Computed values

Calculations on D019 ZrNi$_{3}$ [P6$_{3}$/mmc] with DFT-r2SCAN yield a highest phonon frequency of 264 cm-1, a mean phonon frequency of 191 cm-1, a Debye temperature of the mean phonon frequency of 366 K, a widest phonon gap of 0 cm-1, a zero point energy of 35.5 meV/atom and an isochoric specific heat at 298 K of 0.347 J/(g K).